{"formula": "HoNiB4", "sg": "I4/mmm", "xc": "PBE", "lattice parameter a [angstrom]": 7.510, "c [angstrom]": 8.494, "experiment": "a = 7.505, c = 8.506 Å (298 K)"}